When an O atom (bonded to C and Ge) of intact adsorbed Ge(OMe)4 on clean Cu(111) (adsorbate coverage of 1.14 per nm²) is calculated with r²SCAN ΔSCF on r²SCAN+rVV10 geometries (remark: not checked against measurements; at best metastable, as a reacted form is lower; the hole is probably overscreened in this small cell), the core-level O 1s binding-energy shift (relative to O bonded to C and Ge in gaseous Ge(OMe)4, after adding the adsorbate-free surface's work function) is -1.92 eV and the final-state (screening) part of the O 1s shift (relative to O bonded to C and Ge in gaseous Ge(OMe)4, after adding the adsorbate-free surface's work function) is -2.02 eV.
We ran HSE06 ΔSCF on r²SCAN geometries on an O atom (neighbours Zn at 1.95 Å (which has 4 O), In at 2.07 Å (5 O), In at 2.14 Å (6 O), In at 2.25 Å (5 O); 2.55 Å from the defect) at an O vacancy (charge 0; the missing O was bonded to 3 In and 1 Zn; nearest metals Zn at 1.6 Å, In at 2.0 Å, In at 2.0 Å, In at 2.9 Å and In at 3.1 Å) in amorphous InZnO_x (In/Zn = 1/1) (remark: not checked against measurements; a learned potential made the glass) and found that its ΔE$_B$(O 1s) with respect to the pristine-film O average is 0.10 eV.
When an O atom (in CH3O; bonded to C, and to Si of the surface) of reacted HCHO (turned into CH3O (with H from the slab, on Si)) on H/Si$_{0.5}$Ge$_{0.5}$(100)-(2×1) with two H per dimer, one on each atom (adsorbate coverage of 0.82 per nm²) is calculated with PBEsol ΔSCF on r²SCAN+rVV10 geometries (remark: not checked against measurements; one random arrangement of the alloy; other products may be lower), the O 1s core-level shift (CLS) from the line of O bound to C in gas-phase HCHO is -3.14 eV.
We ran HSE06 ΔSCF on an O atom (bonded to 2 Si at 1.62 to 1.69 Å with an angle of 158°; 2.4 Å from the defect's centre; 2.2 Å into the amorphous SiO2 from the SiO2/Hf0.5Zr0.5O2 interface nearest the channel's lower face) at an O vacancy (charge 0; 0.1 Å into the amorphous Hf0.5Zr0.5O2 from the SiO2/Hf0.5Zr0.5O2 interface nearest the channel's lower face) in a stack of Hf$_{0.5}$Zr$_{0.5}$O$_2$ on Si(001) with an interfacial SiO$_2$ layer (remark: atoms' shifts narrowly missed their lab check; one small model of the interface) and found that its O 1s core-level shift (CLS) referenced to the same atom in the defect-free cell is -0.77 eV.